Calculated properties

Task: estimate the HSE12s result for a neutral Zn vacancy in Ca2Rh3Zn in R-3m (24-atom cell).
Answer: density of states within about 0.4 eV of the Fermi level 0.473 states/eV per atom

Q: What does rMS-RPBEl give for a substitutional P impurity at the S site (PS) (site 3 of 3) in PtBa6S5 in C2/m, no. 12 (1 out of 15) (remark: doubtful: differences from other cells or methods may come from unequal k-meshes, smearings or other settings)?
A: The largest spin moment on one atom is 0.312 μB.

Task: estimate the GGA-PBEsol result for a substitutional Al impurity at the In site (AlIn) (site 4 of 4) in In6P5As in Pmm2, no. 25 (1 out of 12).
Answer: substitution energy -0.62 eV

Q: What does DFT-LDA give for Hg3Au2Y2 in C2/m, no. 12 (remark: doubtful: it includes the strain energy of another functional's geometry)?
A: The formation energy is -0.67 eV per atom.

Q: What does r²SCAN+D3(BJ) give for a sheet of Hf3S2SeTe3 in R3 (1 layer)?
A: The electron affinity is 4.65 eV.

Q: What does GGA-PBEsol give for Sc2GeTe4(001) surface in P-1, no. 2 (film thickness 12.8 Å)?
A: The surface energy is 0.91 J/m².

Task: estimate the TM result for the neutral Sr vacancy (VSr) in SrPO3F (strontium monofluorophosphate) in P21/c, no. 14 (supercell size: 24 atoms).
Answer: net spin moment of the cell 2 μB and largest spin moment on one atom 0.374 μB

Task: estimate the HSE result for Ag2Al in C2/c (remark: doubtful: it includes the strain energy of another functional's geometry).
Answer: formation energy -0.06 eV per atom

Task: estimate the HSE result for Co3Si in Pmmn, no. 59 (remark: doubtful: it includes the strain energy of another functional's geometry).
Answer: formation energy -0.14 eV per atom

Q: What does PET-OMAD-S (machine-learned potential) give for ZnCdV2O7 in C2?
A: The elastic Debye temperature is 326.4 K.

Task: estimate the HSE result for the neutral In vacancy (VIn) in Ga9In2Ag in P4/mmm, no. 123 (24-atom cell, chemical potentials of the pure elements) (remark: doubtful: it includes the strain energy of another functional's geometry).
Answer: formation energy 0.35 eV

Task: estimate the r²SCAN result for ZnSrSb2(100) surface in I4/mmm, no. 139 (film thickness 8.7 Å).
Answer: mean distance to the nearest neighbour 2.889 Å, distance between the film's outermost nuclei 7.624 Å and shortest distance between two atoms 2.584 Å

Task: estimate the HISS result for Bi2AsSe(10-10) surface in R-3m, no. 166 (film thickness 10.6 Å).
Answer: work function 4.23 eV

Task: estimate the HSE12+SOC result for NiOsAl4B4 in P4/m.
Answer: density of states within about 0.4 eV of the Fermi level 0.139 states/eV per atom

Task: estimate the GGA-PBEsol result for a substitutional Ti impurity at the vanadium site (Ti_V) (next to 3 F and 3 O) in V4O3F5 in Imm2, no. 44 (1 out of 12).
Answer: substitution energy -1.65 eV

Task: estimate the PBEsol+D3(BJ) result for Zn2OSe(110) surface in I-42d, no. 122 (film thickness 3.6 Å).
Answer: calculated smallest direct gap 2.679 eV